Computed values

crystal, symmetry, system, theory, remark, "migration barrier E_m (ε_biaxial = -2%, (001) plane) [eV]"
hexagonal La2O3, P-3m1, "Ta migration by the interstitial mechanism, path: the lowest for long-range travel within one plane, charge +2", DFT (r2SCAN), a rival form or path lies close; the supercell may bias an open shell's anisotropy; a doubtful electronic state; it may have changed its form; not checked against measurements, 2.306